Calculated properties

At the HSE06+D3(BJ) level, C2H2N2S in Pnma, #62 (at 8 GPa) shows a calculated E_gap of 2.83 eV.